We ran PBE on a 2D sheet of SnSe2 and found that its average nearest-neighbor distance is 2.745 Å, its separation of the outermost nuclei along the surface normal is 3.193 Å, its a-axis length is 3.869 Å and its Se-site bond length averaged over the 3 nearest neighbours is 2.745 Å.

When GaPb3 (Fm-3m) is calculated with PBE, the ΔH_f is 0.08 eV atom⁻¹.

When In5PAs2Sb2 (Cm) (-3.6% biaxial strain in the (010) plane, other dimensions held) is calculated with PBEsol, the average in-plane stress (tensile positive) is -5.073 GPa.

When hcp Hf ((10-10)-plane biaxial strain: +1.5%, cell clamped out of plane) is calculated with PET-OMAD-S (machine-learned potential), the frequency of the lowest Γ-point optical mode (negative values denote imaginary frequencies) is 74.09 cm-1.